| compound | symmetry | system | theory | remark | result |
|---|---|---|---|---|---|
| ZnTiCO | R3m | biaxially strained by +1% in the (10-10) plane | PBE | - | energy relative to the unstrained structure 0.807 meV/atom; average in-plane stress (tensile positive) 1.061 GPa |
| Ba2HfRuO6 | P4/mmm | +1.6% biaxial strain in the (001) plane | SevenNet-0 (machine-learned potential) | not the ground state | energy relative to the unstrained structure 6.091 meV/atom; average in-plane stress (tensile positive) 4.198 GPa |
| ZrTi$_{3}$O$_{8}$ | C222 | -0.8% axial strain in the [001] direction | PBE | - | energy relative to the unstrained structure 0.394 meV/atom; uniaxial stress (+ tensile, − compressive) -1.168 GPa |
| In$_{4}$Ga$_{3}$P$_{6}$As | Cm | [010]–[100] shear strain: +3.38% | r²SCAN | - | energy relative to the unstrained structure 4.355 meV/atom; shear stress 1.745 GPa |